Relaxed structures from a DFT study of perovskite BaTiO3 with 2 Nb for Ti and 1 Ba vacancy in 8 formula units; lowest arrangement found, stress-free

They can include metastable forms, forms that only their symmetry keeps from distorting, and reference structures, such as a clean host or a free molecule. Many lattices were held, and may come from another functional. Learned potentials proposed many of the starting structures, and made any amorphous part.

A crystal, started in the perovskite structure (Ba7Nb2Ti6O24), relaxed in PBEsol with the lattice free:
{"group": "Cm", "cell": {"a": 11.312, "b": 11.27, "c": 8.002, "beta": 90.17}, "sites": [["Ba", "2a", 0.4959, 0.5, 0.0109], ["Ba", "2a", 0.4959, 0, 0.496], ["Ba", "2a", 0.4967, 0, 0.0088], ["Ba", "4b", 0.2456, 0.2501, 0.4965], ["Ba", "4b", 0.2464, 0.2503, 0.0071], ["Nb", "4b", 0.4942, 0.2568, 0.7469], ["O", "2a", 0.2457, 0.5, 0.4962], ["O", "2a", 0.2508, 0, 0.9885], ["O", "2a", 0.2515, 0.5, 0.9884], ["O", "2a", 0.2547, 0, 0.4949], ["O", "4b", 0.0013, 0.2494, 0.9961], ["O", "4b", 0.0014, 0.2541, 0.4979], ["O", "4b", 0.1265, 0.3759, 0.7473], ["O", "4b", 0.1288, 0.1271, 0.7514], ["O", "4b", 0.1295, 0.1258, 0.2433], ["O", "4b", 0.1299, 0.3768, 0.2476], ["O", "4b", 0.3735, 0.3731, 0.7503], ["O", "4b", 0.3765, 0.3714, 0.2434], ["O", "4b", 0.3766, 0.1255, 0.7467], ["O", "4b", 0.3795, 0.1283, 0.248], ["Ti", "2a", 0.2341, 0, 0.2677], ["Ti", "2a", 0.2415, 0.5, 0.758], ["Ti", "2a", 0.2428, 0, 0.7583], ["Ti", "2a", 0.2431, 0.5, 0.2681], ["Ti", "4b", 0.4891, 0.2547, 0.256]]}
